Crystal & Symmetry & Case & Theory & Remark & Result \\
\hline
Pt3Sn/Pt(111) at +1.8% strain, 160 °C & - & - & RPBE harmonic vibrations & - & ν_M–CO (atop) 486 cm^-1 \\
Na-doped SnSe (10^18.1 cm⁻³) grown at 300 °C with an anion share of 1 & - & - & VASP (PBEsol with hybrid band edges) & an upper limit & decimal logarithm of the compensation charge density in cm⁻³ 12 \\
tetragonal Rb2CaH4 & I4/mmm & - & HSE06 & - & calculated energy band gap 4.42 eV \\
CuGaS2, doped with 10^20.4 cm⁻³ Zn, grown at 900 °C with anion share 1 and copper share 1 & - & - & our DFT code (r2SCAN) & in holes, at the solubility limit & doping limit in cm⁻³ (log10) 21.18 \\
hexagonal LaThAl6 & P-6m2 & H_i & r²SCAN & - & binding energy E_b of one inserted H atom -0.12 eV; lattice volume expansion due to a single hydrogen interstitial -0.1 Å³; change in total magnetic moment of the cell on adding one H atom 0.00 μ_B \\
orthorhombic La2Ru2Al & Cmce & - & r²SCAN & - & enthalpy of formation -0.45 eV atom⁻¹ \\
hexagonal TmAlO3 & P63/mmc & - & PBEsol & 4f moments left out & net magnetic moment μ 0.00 Bohr magnetons per atom \\
NaLiAgTaS4 & I222 & (001) surface & HSE06, with the vacuum from r2SCAN+rVV10 & - & HSE06 ionisation potential (IP) 6.82 eV; electron affinity χ of the lowest-energy surface calculated with HSE06 4.12 eV \\
monoclinic TlBiCl6 & C2/m & - & a fit to the RPA's screening (on r2SCAN's bands) & - & range-separation parameter of the model dielectric function 1.19 Å⁻¹ \\
tetragonal TiVCo2As2 & P-4m2 & - & r²SCAN & - & site magnetic moment (max.) 1.26 μ_B; J_s 0.14 T; magnitude of the spin polarisation P at the Fermi energy 100 %; lowest energy among non-FM spin configurations, referenced to FM 19.1 meV per magnetic atom \\
Σ5(310) symmetric tilt grain boundary of Al with segregated C and Mg & - & - & VASP (PBEsol) & - & GB energy 0.169 J/m^2; ideal work of adhesion 1.74 J/m^2; GB expansion 1.32 Å \\
Be3Ga7AlI16 & P1 & - & r²SCAN & - & enthalpy of formation -0.49 eV atom⁻¹ \\
tetragonal Ba2H2Te & I4/mmm & - & r²SCAN & - & enthalpy of formation -1.23 eV atom⁻¹ \\
RbNi3Sn5 & P6/mmm & - & PBE & - & calculated density 6.08 g/cm3; signed distance to the hull of all other phases (positive above) 23 meV/atom; crystal binding energy relative to isolated atoms 3.64 eV atom⁻¹; density of states at the Fermi level 0.63 per eV per atom \\
orthorhombic PdAgAu (110) & Imm2 & - & r²SCAN & - & γ_surf 1.08 J/m^2 \\
rhombohedral Ti2BCl2 & R-3m & - & rev-vdW-DF2 & - & calculated density 3.66 g/cm3; signed distance to the hull of all other phases (positive above) 20 meV/atom; density of states at the Fermi level 0.30 per eV per atom \\
Dy-123 (Ba2DyCu3O6) & - & - & r²SCAN & 4f levels left out & calculated energy band gap 0.10 eV \\
+1% strained Ir3Sn/Ir(111) surface at 100 °C & - & - & RPBE harmonic vibrations & - & ν(C–O) of atop CO 2025 cm^-1 \\
InAs: the InAs(110) surface with 1 O and 1 Si added, structure 1bb8fd & - & - & our DFT code (PBEsol) & - & E − E_initial -0.70 eV \\
tetragonal Na2SrCaAs2 & P4/nmm & - & r2SCAN+rVV10 & - & calculated density 3.49 g/cm3; signed distance to the hull of all other phases (positive above) 29 meV/atom; crystal binding energy relative to isolated atoms 3.12 eV atom⁻¹ \\
tetragonal CaBeSi (112) & I41md & - & r²SCAN & - & γ_surf 0.97 J/m^2 \\
orthorhombic BaCa2Sb2 & Pnma & - & r²SCAN & - & calculated density 4.22 g/cm3; signed distance to the hull of all other phases (positive above) 103 meV/atom; crystal binding energy relative to isolated atoms 3.45 eV atom⁻¹ \\
tetragonal KBCl4 & I-42m & - & evGW0 from r2SCAN & - & smallest direct gap from eigenvalue self-consistent GW0 9.87 eV \\
rhombohedral RbYO2 & R-3m & - & r²SCAN & - & cell volume per atom 17.1 A^3/atom \\